Simulation summary

According to r²SCAN with HSE06 band edges, the point defect Sn_Se in ordered Mg0.125Zn0.875Se (space group F-43m) (ordered alloy, 16e Wyckoff site, 4-fold Zn coordination, average bond length 2.47 Å) (remark: an unsure finite-size correction; may be too deep; the host's gap may be too narrow) has a transition level (+4/+2) above E_v of 0.35 eV and a transition level (+4/+2) below E_c of 2.15 eV.
At the PW6B95-D3(BJ)//ωB97X-D3(BJ) level, the reactant complex of the gas-phase protolysis Sc(N(CH3)2)3 + HI → Sc(N(CH3)2)2I + HN(CH3)2 (singlet) (remark: not checked against measurements) shows an enthalpy minus the summed enthalpies of the isolated reactants, all at 298 K of -40.3 kJ/mol.
According to r²SCAN+rVV10//rev-vdW-DF2, CH3OH on the (10-15) face of ruthenium precovered by N,N′-dimethylacetamidinate at 2.4 per nm² (1.69 nm² cell, Me-amd: N,N'-dimethylacetamidinate) (remark: the same calculation in rev-vdW-DF2 missed its lab check on clean surfaces; the clean surface's cell may differ in width) has an adsorption energy penalty vs. the clean surface (positive = weaker binding) of 0.36 eV.
At the r²SCAN+rVV10 level, zinc-doped ZrO2 in the polar Pca2_1 phase, Zn on 3.12% of cation sites with compensating V_O on 1.56% of O sites ((001) film biaxially strained by 0%, one Zr31ZnO63 SQS, P reversal in 32 f.u., lowest path found, path unconstrained) shows a volume per cation at the transition state of 33.94 Å^3 and a calculated VBM–CBM gap (at the transition state) of 4.32 eV.
According to DFT-r2SCAN, an extra Pd atom in amorphous HfO2 (charge 0, mean over cells' lowest sites) (remark: this method missed its lab check; a learned potential made the glass) has a shortest Pd–X distance (X = any atom) of 2.08 angstrom.
According to DFT-r2SCAN, an O atom (bonded to 4 Zn; 2.83 Å from the defect) at an O vacancy holding one H (charge -1; as H on metal; the missing O was bonded to 1 Ga and 3 Zn; nearest metals Zn at 1.8 Å, Zn at 1.9 Å, Ga at 2.3 Å, Zn at 2.4 Å and Zn at 3.3 Å) in amorphous gallium-zinc oxide (1:2 Ga:Zn) (remark: not checked against measurements; a learned potential made the glass; metals trap two of the electrons, and in HSE06 such forms are almost never as stable as charge +1; includes a lasting rearrangement of the glass; without the cell's charged background, about 0.2 eV higher per unit of positive charge; with the core hole its sign may differ) has an initial-state contribution to the O 1s binding energy shift from the average over O atoms in the defect-free film of -0.22 eV and an O 1s BE shift (initial state only, same atom, defective minus pristine) of 0.21 eV.
At the DD-PBE0 on HSE06 geometries level, the point defect Rh_Si in β-Si3N4 (charge -2, spin 3/2, about Cs symmetry, nucleus: N with 3 Si at 1.70 to 1.75 Å, 4.53 Å from the atom with the most spin, mean of 2 alike) shows an a_iso(¹⁴N) of 1.32 MHz, a dipolar hyperfine coupling T of ¹⁴N (A∥ = A_iso + 2T) of 0.14 MHz, a quadrupolar coupling constant C_Q for nitrogen-14 of -2.05 MHz and a net unpaired spin inside the atomic Voronoi polyhedron of 0.006 electrons.
At the rev-vdW-DF2 level, an isolated Au atom on a single WS2 layer (remark: the same calculation in r2SCAN+rVV10 missed its lab check on metal adatoms) shows an adatom adsorption energy E_ads (gas-phase atom as zero, negative if bound) of -0.825 eV.
According to HSEsol, Li on Zn's site next to Na on Zn's site in wurtzite ZnO (space group P63mc) (in its lowest form at each charge) (remark: the pair may not be bound; not checked against measurements) has a lowest principal elastic dipole moment at charge -2 and E_F = E_v (positive sign: defect expands the lattice) of 1.6 eV, an intermediate principal value of the elastic dipole tensor (positive = expansive) for charge state -2, Fermi level at the VBM of 1.9 eV and an elastic dipole tensor, max. principal value (q = -2, E_F at VBM, > 0 for expansion) of 2.0 eV.
According to DFT-r2SCAN, an O atom (bonded to 3 Ga; 2.99 Å from the defect) at an O vacancy holding one H (charge +1; as H on metal; the missing O was bonded to 1 In and 3 Ga; nearest metals Ga at 1.9 Å, Ga at 2.1 Å, Ga at 2.5 Å, In at 2.5 Å and Ga at 3.2 Å) in a-InGaZnO (In:Ga:Zn = 1:4:1) (remark: such values missed their lab check; a learned potential made the glass) has a C_Q(¹⁷O) of 5.14 MHz and a η_Q of 0.15.
According to DFT-HSE06, the point defect Re_Dy in cubic Dy2O3 (site 8a, first shell 6 × O at 2.28 Å on average, μ_i = μ_i(elemental)) (remark: a hybrid suits this metal reservoir poorly; the guest's 4f shell is frozen; not checked against measurements) has an E_f(q = 0, E_F = E_VBM) of 7.76 eV.
At the LAK on r²SCAN geometries level, a Zn atom (bonded to 4 O at 2.01 to 2.06 Å) in amorphous indium-zinc oxide (1:3 In:Zn) (defect-free quenched configuration #5) (remark: such values missed their lab check; a learned potential made the glass) shows a ⁶⁷Zn quadrupolar coupling constant C_Q of 17.6 MHz.
According to HSE06 on r²SCAN geometries, hexagonal SiC (4H, P6₃mc) with 1.3×10²¹ Cd atoms/cm³ occupying 2.78% of the Si positions (periodic neutral impurity centers of 3m symmetry, hexagonal site with a first shell of 4 C, pristine r2SCAN lattice vectors, non-SOC calculation) (remark: not checked against measurements; another form is close in energy, and other methods may prefer it) has a total magnetization per dopant atom of 2 μB, a local magnetization on Cd of 0.20 μB and a magnetic moment on the atoms neighboring Cd of 0.74 μB.
According to r²SCAN-D4/SMD//B3LYP-D4, NH3-promoted Si–N hydrolysis of the silicon nitride model cluster Si(NH2)(OH)2-NH2 in water (associative pathway, 3 additional explicit waters, etchant concentration 1 mol/L) (remark: this method missed its lab check) has a relative Gibbs energy of the pre-reactive complex (25 °C, separated reactants as zero) of 8.7 kJ/mol, a Gibbs free energy of the first transition state (Si-O bond formation and H transfer) relative to the separated reactants at 25 °C of 41.2 kJ/mol, a ΔG(INT1, adduct) at 25 °C relative to separated reactants of 3.8 kJ/mol, a Gibbs energy ΔG of the 2nd intermediate (addition complex) relative to the infinitely separated reactants at 25 °C of -10.0 kJ/mol, a G(TS3, Si-N breaking) − ΣG(isolated reactants) at 25 °C of 0.5 kJ/mol and a free energy of the product complex with respect to the isolated reactants at 25 °C of -52.1 kJ/mol.
According to rev-vdW-DF2, the elementary step CCCH2O* + * → CH2CC* + O* on Ir(100) (remark: this method missed its lab check) has an activation barrier relative to the adsorbed reactant of 0.79 eV.
At the r²SCAN-D4//ωB97X-D3(BJ) level, the association complex formed by TaH(CH3O)4 and BH3 in the gas phase before they exchange ligands to yield TaH2(CH3O)3 and BH2OCH3 (spin multiplicity 1) (remark: not checked against measurements) shows an enthalpy minus the summed enthalpies of the isolated reactants, all at 298 K of -176.2 kJ/mol.
According to optB86b-vdW on r²SCAN geometries, lanthanum diffusion by exchange with a vacancy in AlIr (space group Pm-3m) (Al-site substitutional–vacancy pair, vacancy also on the Al site) (remark: the same calculation in r2SCAN missed its lab check; an upper bound) has an E_a for diffusion at constant c_v of 1.75 eV.
According to DFT-r2SCAN, hafnium diffusion by exchange with a vacancy in RhSi (space group Pnma) (substitutional on the Rh site, paired with a Rh vacancy, b < a < c setting) has a QTAIM charge of Hf in the ground-state configuration of 1.65 e, a Hf magnetic moment in the lowest-energy configuration of 0 μB, a defect relaxation volume in the ground state of 2.9 Å^3, a closest Hf-Si contact in the lowest-energy structure of 2.62 angstrom and a closest Hf-Rh contact in the lowest-energy structure of 2.75 angstrom.
According to optB88-vdW//rev-vdW-DF2, the reaction MoH2Cp2* → MoHCp2* + H* on Si-terminated tetragonal MoSi2(112) precovered with 6.1 Cl per nm² (surface cell area 1.65 nm²) (remark: the same calculation in rev-vdW-DF2 missed its lab check on clean surfaces' barriers; the surface itself rearranges; the layer rearranges into a higher form than its reference, and a lower one may exist; the search may have missed a lower arrangement of the layer; may include a further rebuilding of the surface; getting through the layer probably has a higher barrier) has an E_TS − E(gas-phase reactant) of -0.56 eV.
At the DFT-r2SCAN level, a Ga atom (bonded to 5 O; 2.38 Å from the defect) at interstitial H (charge -1; as a hydroxyl; nearest metals Ga at 2.3 Å, Ga at 2.3 Å, Ga at 2.4 Å, Ga at 2.5 Å and Ga at 2.9 Å) in Ga2O3 (amorphous) (remark: such values missed their lab check; a learned potential made the glass; metals trap two of the electrons; includes a lasting rearrangement of the glass) shows a nuclear quadrupole coupling constant C_Q of ⁷¹Ga of -16.8 MHz and a η_Q of 0.39.
At the DFT-r2SCAN level, an extra He atom in amorphous Ta36Si14N50 (in one cell, at the highest saddle of the easiest endless path, with nearby atoms Ta 1.84, Si 2.06, N 2.17 Å away) (remark: a learned potential made the glass) shows a Bader effective charge of He of -0.08 e, an estimated partial volume per He atom of 9.4 Å^3 and a maximum atomic displacement in the host (occurring for Si) of 1.09 angstrom.
At the ωB97M-V//ωB97X-D3(BJ) level, the homogeneous gas-phase protolytic reaction between SiI3CH3 and HI producing SiI4 and CH4 shows a κ_Eck at 100 °C for the highest-lying TS of 1.2, a κ_Eck at 200 °C for the highest-lying TS of 1.1, a κ_Eck at 300 °C for the highest-lying TS of 1.1 and a κ_Eck at 400 °C for the highest-lying TS of 1.1.
At the DFT-HSE06 level, the point defect Ir_Sn in tetragonal rutile SnO2 (charge +2, spin 1/2, about D2h symmetry) shows a total iridium spin population of 0.57 electrons, a total oxygen spin population of 0.43 electrons and a total tin spin population of 0.00 electrons.
At the RPBE on r²SCAN geometries level, Bi on N's site in Nb4N3 (space group I4/mmm) (the lowest of the inequivalent sites) (remark: not checked against measurements) shows a Bi impurity formation energy, referenced to bulk Bi and N2 of 10.30 eV.